Calculated properties

compound	space group	system	theory	remark	result
the gas-phase ion-pair formation e⁻ + MoO2Cl(OMe) → MoOCl(OMe)⁺ + O⁻ + e⁻	-	-	ωB97M-V//ωB97X-D3(BJ)	not checked against measurements	thermochemical threshold at 0 K 12.87 eV
Si2N2O	Cmc21	vacancy of N next to interstitial H, charge -2, atom: Si with 1 H at 1.56 Å, 1 O at 1.78 Å, 2 N at 1.93 to 2.01 Å and 2 Si at 2.35 to 2.38 Å, 1.1 Å from the defect	DFT-r2SCAN	-	Si Bader charge q (ground state) 2.65 e; change in Si Bader charge relative to the perfect crystal -0.48 e
amorphous indium gallium zinc oxide with an atomic ratio of In:Ga:Zn = 2:1:3	-	Zn atom (bonded to 4 O; 3.51 Å from the defect) at an O vacancy (charge +2; the missing O was bonded to 1 In, 1 Ga and 2 Zn; nearest metals Zn at 1.8 Å, In at 2.1 Å, Zn at 2.5 Å, Ga at 2.7 Å and Zn at 3.1 Å)	HSE06 on r2SCAN geometries	such values missed their lab check; a learned potential made the glass; includes a lasting rearrangement of the glass	C_Q (e²qQ/h) of ⁶⁷Zn 31.6 MHz
C	Fd-3m, cubic	point defect Y_C, charge -1, defect conc. 1E20 cm-3, w/o free-carrier scattering	HSE06 (partly with r2SCAN force constants) + T-matrix and Boltzmann transport	the same calculation in r2SCAN missed its lab check on dopants that give free carriers; from a small supercell, whose images affect the defect strongly	κph at 300 K for a 20 nm phonon-boundary scattering length 60.7 W m⁻¹ K⁻¹; κph at 300 K for a 100 nm phonon-boundary scattering length 156 W m⁻¹ K⁻¹; κph at 300 K for a 1000 nm phonon-boundary scattering length 284 W m⁻¹ K⁻¹
Er-substituted polar orthorhombic Hf0.5Zr0.5O2 with Er on 6.25% of cation sites and 1.56% of the O sites vacant to compensate it	-	(111) thin film under +2% epitaxial strain, equal biaxial, one Hf15Zr15Er2O63 SQS supercell, single-domain, Cartesian 1 along the longest lattice vector of the polar cell, 3 along +P with fluorite as the zero of polarization	r2SCAN+rVV10	-	electronic (clamped-ion) part of the piezoelectric coefficient e33 0.57 C m⁻²; internal-strain contribution to the piezoelectric constant e33 -1.87 C m⁻²; clamped-ion elastic constant C33 414 GPa
bare monoclinic ZrO2(-111)	-	ordered monolayer of the thiol C8H18S (R-SH → RS* + H*, R = octyl, H* on a surface anion)	rev-vdW-DF2	this kind of calculation missed its lab check; at one density or more, protons moved, so the layer isn't quite the equation's product	packing density with the lower energy per molecule (2.25 vs. 4.51) 2.25 molecules/nm²
outward diffusion of O at the Cu(111) surface	-	2.0 O atoms/nm², from its most stable site up to 2.15 Å deep to that on the surface	BEEF-vdW on rescaled rev-vdW-DF2 geometries	-	effective barrier for the overall process, ZPE not included 0.02 eV
TiSi2	Cmcm	randomly placed Si vacancies, 6.1 per 100 lattice sites, or 9% of the Si sites, atoms at rest, averaged over directions	LDA + Kubo-Greenwood on PBEsol geometries	not checked against measurements	residual electrical resistivity 180 μΩ-cm; ratio of residual resistivity ρ0 to defect content 30 μΩ cm per % of sites